Computed values

crystal; space group; case; method; remark; result
CsCuCl2; Cmcm; -; DFT-LDA; doubtful; direction-averaged hole mass m_h (harmonic mean) 2.192 m₀
lead selenide (PbSe); -; 2D form, -1% uniaxial strain in its plane, at right angles to a shortest lattice vector; GGA-PBEsol; -; "direction-averaged hole mass m_h (harmonic mean) 0.113 m₀; total energy per atom referenced to zero strain 0.524 meV atom⁻¹; σ_2D (uniaxial, tensile positive) -0.349 N/m"